Calculations on Li2AgIrCl6 [P-3m1] with PET-OMat-S (machine-learned potential) (remark: without LO-TO splitting) yield a highest optical phonon frequency at Γ of 344 1/cm.
With PBEsol, we obtain for Ti$_{2}$NiAl$_{9}$ [P$\bar{1}$] a crystallographic density D$_{x}$ of 3.597 g cm⁻³, a mean NN distance of 2.553 Å, a lattice constant a of 5.465 Å, a lattice constant b of 5.468 Å, a lattice parameter c of 6.615 Å and an average distance from Ni to its 12 nearest neighbors of 2.786 Å.
Calculations on Cd$_{3}$HgSeTe$_{3}$ [R3m] with r2SCAN yield a calculated smallest valence-to-conduction band gap at the same k-point of 0.442 eV.
Calculations on Cs2GeSeTe [P21/m] with HSE06 yield a calculated smallest valence-to-conduction band gap at the same k-point of 1.730 eV.
With MACE-MPA-0 (machine-learned potential), we obtain for MgCdHg$_{2}$S$_{4}$ [Cm] (remark: without LO-TO splitting) a highest optical phonon frequency at Γ of 306 1/cm.
With SevenNet-l3i5 (machine-learned potential), we obtain for Ca$_{6}$Bi$_{3}$IBr$_{2}$ [C2/m] a lowest Γ-point phonon frequency excluding acoustic modes (imaginary reported as negative) of -25.48 1/cm.
Calculations on LuRu [Pm$\bar{3}$m] with PBEsol yield a VRH Poisson's ratio of 0.319, a polycrystalline P-wave velocity of 4.118 km s⁻¹, a transverse elastic wave velocity in the polycrystal of 2.125 km s⁻¹ and a Θ$_{D}$ (elastic) of 271.4 K.
With HISS+SOC, we obtain for Zr3TiSe8 [R-3m] a calculated smallest valence-to-conduction band gap at the same k-point of 0.708 eV.
With PBEsol, we obtain for Y$_{2}$TiNbSi$_{2}$ [P$\bar{4}$m2] (remark: doubtful: the cells may be in different spin or electronic states, so their differences needn't come from the stated change) an intraband plasma frequency ω$_{p}$ (E ∥ c) of 2.102 eV.
Calculations on Sc$_{2}$Se [P6$_{3}$mc] with PBEsol yield a density of electronic states g(E) within roughly 0.2 eV on either side of the Fermi level of 1.013 states/eV per atom.
Calculations on Sc3Ru3BP2 [P-62m] with PET-OMat-S (machine-learned potential) yield a formation enthalpy of -1.04 eV per atom.
Calculations on litharge (PbO) (+3% biaxial strain parallel to (110)) with r2SCAN+rVV10 (remark: without LO-TO splitting) yield a highest optical phonon frequency at Γ of 423 1/cm.
With r2SCAN+D3(BJ), we obtain for Bi2S2Te [C2/m] a volume of 28.9 Å³/atom.
Calculations on Sr2CdH6 [Fm-3m] with LDA yield a bulk modulus of 49 GPa.
Experiment gives unstrained SiC (3C, F-43m) a smallest direct gap of 5.8 eV (X5v-X1c critical point transition, assigned with band calculation, reflectivity). With HSE06, we obtain for SiC [P4$_{2}$/mnm] (+1.6% biaxial strain parallel to (001)) a calculated smallest valence-to-conduction band gap at the same k-point of 4.097 eV.
As measured, Al0.5In0.5N (alloy, wurtzite, P63mc) has an optical gap of 2.56 eV (film, sputtered on sapphire, degenerate n-type 10^20-10^21 cm-3, Burstein-Moss shifted). Calculations on InAlN$_{2}$ [P3m1] (+1% biaxial strain parallel to (11$\bar{2}$0)) with OFR2 yield a calculated E$_{gap}$ of 0.81 eV.